Simulation summary

With ωB97M-V//ωB97X-D3(BJ), we obtain for gaseous As(NH2)(OtBu)2 (name: aminobis(tert-butoxy)arsine) (remark: the ion is at best metastable) a As 4p share of the extra electron's orbital in the relaxed anion of 71 %, a O 2p share of the extra electron's orbital in the relaxed anion of 14 %, a N 2p share of the extra electron's orbital in the relaxed anion of 10 % and a root-mean-square radius of the extra electron's orbital in the relaxed anion of 1.8 Å.